DFT results

Task: estimate the transition-state theory on rev-vdW-DF2//r2SCAN+rVV10 result for butylphosphonic acid adsorbed on pristine (100) surface of TiN (1.16 nm² cell, gas at 10 Pa) (remark: not checked against measurements; the adsorbed molecule has all but reacted).
Answer: base-10 logarithm of the equilibrium fractional coverage of the intact adsorbate at 250 °C, without reactions -3.6

Q: What does ωB97M-V//ωB97X-D3(BJ) give for the F⁻ + AsF4 dissociation channel of isolated AsF5⁻ (remark: not checked against measurements; unsure, as CCSD(T) disagrees)?
A: The dissociation energy at 0 K is 3.59 eV.

Q: What does PBE0-D3(BJ) give for the gas-phase reaction Li(OtBu) → Li(OH) + Me2C=CH2?
A: The magnitude of the imaginary vibrational frequency at the first-order saddle point is 1229 1/cm, the interatomic distance between carbon and hydrogen in the transition state, for the bond that breaks is 1.601 angstrom, the interatomic distance between oxygen and carbon in the transition state, for the bond that breaks is 1.510 angstrom and the TS O-H bond distance (bond being made) is 1.113 angstrom.

Task: estimate the ωB97X-D3(BJ) result for the gas-phase oxygen transfer Ru(tmm)(CO)2 + N2O → RuO(tmm)(CO)2 + N2 (tmm: trimethylenemethane) (remark: a species has a lower, rearranged form).
Answer: length of the newly formed Ru–O bond in the first product 1.81 angstrom, Mayer's bond order for the new ruthenium-oxygen bond in the first-listed product 1.39 and Hirshfeld partial charge on the Ru atom of the first product 0.40 e

Task: estimate the r2SCAN ΔSCF on r2SCAN+rVV10 geometries result for a Si atom (bonded to O and 3 C) of intact adsorbed SiMe3(OEt) on Ru(0001) (clean surface) (coverage 0.99 per nm²) (remark: not checked against measurements; at best metastable, as a reacted form is lower).
Answer: initial-state part of the Si 2p3/2 shift (relative to Si bonded to O and 3 C in gaseous SiMe3(OEt), after adding the adsorbate-free surface's work function) 1.93 eV

Task: estimate the r²SCAN result for the N–vacancy pair (V_Si–N_Si) in silicon (net spin 0 μB at charge +1 and 1 μB at charge 0) (remark: the carrier changes its orbital on the way; a real capture probably passes through an excited state; from an extrapolated curve; such barriers missed their lab check, and real ones can be far lower).
Answer: classical e⁻ capture barrier (CCD curve crossing, q_initial = +1) 0.80 eV

Task: estimate the B3LYP-D4/C-PCM result for the first transition state in the aqueous cleavage of the B-N bond of B(OH)2-NHSiH3 (a cluster model of SiBN) by HF2⁻ (3 further explicit waters, etchant at 1 mol/L, associative path; at this point: B-F forms and H transfer).
Answer: internuclear distance of the scissile B–N bond to the leaving group 1.451 angstrom, imaginary-mode frequency ν_i (magnitude) 244 1/cm, boron–fluorine separation along the forming bond 1.986 angstrom and ∠(incoming group···central atom–leaving group) 102 deg

Task: estimate the rev-vdW-DF2//r2SCAN+rVV10 result for the reaction HCl(g) → HCl(surface, split or whole) on β-Si3N4(0001) with 6.0 NH2 and 6.0 NH per nm², after adsorbing 4.0 HCl per nm² (1.50 nm² cell) (remark: not checked against measurements).
Answer: mean ΔE_rxn from zero up to this coverage -1.03 eV and coverage-averaged reaction energy, 2.7 nm⁻² → this coverage -0.82 eV